Computed values

When the oxo-transfer reaction Rh(CH2CHCH2)(CO)2 + N2O → RhO(CH2CHCH2)(CO)2 + N2 in the gas phase is calculated with PW6B95-D3(BJ)//ωB97X-D3(BJ) (remark: the same calculation in ωB97M-V missed its lab check on transition metals' reaction enthalpies; a species has a lower, rearranged form), the reaction enthalpy at 298 K is 46.8 kJ/mol.
We ran DD-PBE0 on HSE06 geometries on the Vac_O-Ca_Hf complex in m-hafnium oxide (charge -1, spin 1/2, on the O site with 3 Hf at a mean 2.08 Å, about C1 symmetry, nucleus: Hf with 6 O at 2.03 to 2.22 Å, with the most spin) (remark: hardly checked against measurements for such a metal; the orbital term is left out, and may be large; the isotropic part lacks core polarization) and found that its isotropic ¹⁷⁷Hf hyperfine coupling a is 207 MHz and its axial ¹⁷⁷Hf hyperfine coupling b (A∥ = a + 2b) is 15.1 MHz.